Simulation summary

PBEsol+D3 gives Al₅GaP₃As₃ (space group #8) (remark: doubtful: it includes the strain energy of another functional's geometry) an energy of formation of -0.5 eV per atom.
GGA-PBEsol gives Pd substituting for Ni (16-fold site) in HfNi5 (space group F-43m) (1 in 20) a substitution energy of -0.7 eV.
When Te (P3121) is measured, the electron affinity is 4.6 eV. RPBE+D3 gives a (0001)-oriented trigonal tellurium surface (d_slab = 6.0 Å) an electron affinity of 5.2 eV.
Experiment gives Se0.5Te0.5 (alloy, P3121) an optical gap of 0.75 eV (approximate, nominal composition, optical absorption). HSE06@PBE predicts that TeSe (space group #5) has a calculated band gap of 0.5 eV.
HSE06@PBE predicts that a thin (010)-oriented layer of BaSnS₂ (thickness: approx. 12 Å) has an ionization potential of 4.1 eV.
PBE+D3(BJ) gives a thin (101̄0)-oriented layer of magnesium telluride (about 7 Å thick, with selenium in place of the outermost tellurium) an ionization potential of 5.8 eV.
GGA-PBEsol gives a substitutional Mg impurity at the Co site (6-fold site) in tricobalt tetrasulfide (space group #141) (1 in every 12 substituted) (remark: doubtful) a density of states within about 0.4 eV of the Fermi level of 0.657 states/eV per atom.
GGA-PBE predicts that a (1 1 1)-oriented L12 LaPd₃ surface (space group #221) (d_slab = 7.3 Å) has a surface energy of 1.1 J/m².